{"formula": "Ag3AuIn4Sn4", "sg": "No. 215", "xc": "r²SCAN", "formation energy from the elements [eV per atom]": -0.04}
{"formula": "Hf3Ru3Ge2Si", "sg": "P-62m", "xc": "HSE06", "formation energy from the elements [eV per atom]": -1.00}
{"formula": "Y2Sc4AsS5", "sg": "No. 1", "xc": "HSE06", "formation energy from the elements [eV per atom]": -2.01}
{"formula": "La2Pd3Zn6", "sg": "No. 189", "xc": "r²SCAN+SOC", "remark": "doubtful: it includes the strain energy of another functional's geometry", "formation energy from the elements [eV per atom]": -0.53}
{"formula": "Sc3Co2RhPt6", "sg": "No. 12", "xc": "MACE-MPA-0 (machine-learned potential)", "formation energy from the elements [eV per atom]": -0.82}
{"formula": "ordered CsRbK0.5Na0.5As", "sg": "No. 156", "xc": "LDA", "remark": "doubtful: it includes the strain energy of another functional's geometry", "formation energy from the elements [eV per atom]": -0.45}
{"formula": "Cs2Ga3", "sg": "I4/mmm", "xc": "BLYP", "remark": "doubtful: it includes the strain energy of another functional's geometry", "formation energy from the elements [eV per atom]": -0.21}
{"formula": "Ti3Si5C8", "sg": "No. 160", "xc": "HSE06", "formation energy from the elements [eV per atom]": -0.22}
{"formula": "CoIrCu4In6", "sg": "No. 12", "xc": "PBEsol", "formation energy from the elements [eV per atom]": 0.07}
{"formula": "SrGe2O5", "sg": "No. 2", "xc": "r²SCAN", "formation energy from the elements [eV per atom]": -2.29}
{"formula": "ordered ZnZr0.5Ti1.5O5", "sg": "No. 8", "xc": "SevenNet-0 (machine-learned potential)", "formation energy from the elements [eV per atom]": -2.70}
{"formula": "Mn5Te4", "sg": "I4/m", "xc": "OFR2", "remark": "doubtful: it includes the strain energy of another functional's geometry", "formation energy from the elements [eV per atom]": -0.09}
{"formula": "IrRh2", "sg": "No. 141", "xc": "PET-MAD-S 1.6 (machine-learned potential)", "formation energy from the elements [eV per atom]": -0.01}
{"formula": "WSnS3Te", "sg": "No. 44", "xc": "PET-OMAD-S (machine-learned potential)", "formation energy from the elements [eV per atom]": -0.40}
{"formula": "In6Bi2SbSe3", "sg": "No. 12", "xc": "BLYP", "remark": "doubtful: it includes the strain energy of another functional's geometry", "formation energy from the elements [eV per atom]": -0.13}
{"formula": "MnFe4PdNi4", "sg": "No. 99", "xc": "SCAN+rVV10", "remark": "doubtful: it includes the strain energy of another functional's geometry", "formation energy from the elements [eV per atom]": -0.14}
{"formula": "K2MoCl4Br2", "sg": "No. 12", "xc": "PET-OMat-S (machine-learned potential)", "formation energy from the elements [eV per atom]": -1.47}
{"formula": "ordered CuGa2PSe1.5S0.5", "sg": "No. 5", "xc": "r²SCAN", "formation energy from the elements [eV per atom]": -0.57}
{"formula": "Sn2Se3", "sg": "No. 164", "xc": "PET-OMat-S (machine-learned potential)", "remark": "doubtful: it includes the strain energy of another functional's geometry", "formation energy from the elements [eV per atom]": -0.36}
{"formula": "TiTaNi2Al2Si2", "sg": "No. 25", "xc": "HSE06", "formation energy from the elements [eV per atom]": -0.34}
{"formula": "Hf4C2AsTe", "sg": "No. 187", "xc": "HSE06", "remark": "doubtful: it includes the strain energy of another functional's geometry", "formation energy from the elements [eV per atom]": -1.04}
{"formula": "Hf2CS", "sg": "R3m", "xc": "r²SCAN", "formation energy from the elements [eV per atom]": -1.51}
{"formula": "BiIn2Sb3Te9", "sg": "No. 8", "case": "nanosheet, 1L", "xc": "BEEF-vdW", "remark": "doubtful: it includes the strain energy of another functional's geometry", "formation energy from the elements [eV per atom]": -0.12}
{"formula": "In8Ge2Sb4SeS", "sg": "Amm2", "xc": "BEEF-vdW", "remark": "doubtful: it includes the strain energy of another functional's geometry", "formation energy from the elements [eV per atom]": -0.13}
{"formula": "ordered Sn4As3Se0.5S0.5", "sg": "No. 71", "xc": "r²SCAN", "formation energy from the elements [eV per atom]": -0.12}
{"formula": "Zn2Lu2AlGaSe2Te6", "sg": "P1", "xc": "HSE06", "formation energy from the elements [eV per atom]": -0.85}
{"formula": "BaIr2", "sg": "No. 212", "xc": "HSE06", "remark": "doubtful: it includes the strain energy of another functional's geometry", "formation energy from the elements [eV per atom]": -0.25}
{"formula": "AlBSb2", "sg": "I-42d", "xc": "HSE06", "formation energy from the elements [eV per atom]": 0.30}
{"formula": "Rh2Pd", "sg": "No. 139", "xc": "SOGGA", "remark": "doubtful: it includes the strain energy of another functional's geometry", "formation energy from the elements [eV per atom]": 0.07}
{"formula": "ordered In0.875Ga0.125As0.75Sb0.25", "sg": "No. 6", "xc": "vdW-DF3-opt1", "formation energy from the elements [eV per atom]": -0.16}
{"formula": "Sc2AlNbO7", "sg": "No. 8", "xc": "r²SCAN", "formation energy from the elements [eV per atom]": -3.40}
{"formula": "GeSeTe", "sg": "No. 25", "case": "nanosheet, 1L", "xc": "r²SCAN+D3(BJ)", "formation energy from the elements [eV per atom]": 0.01}